First-principles data

1. ZnGe2HfO5 (P3m1): LDA calculated band gap 0.4 eV
2. Al2NP (P3m1): PBE+rVV10L calculated band gap 0.0 eV
3. cadmium mercury selenide CdHgSe2 (R3m), lattice fixed to that of CdHgS2: PBE+D3+SOC (remark: doubtful: so small a gap may close between the k-points) calculated band gap 0.0 eV
4. SnSbCl (P3m1): r2SCAN+D3(BJ) (remark: doubtful: so small a gap may close between the k-points) calculated band gap 0.0 eV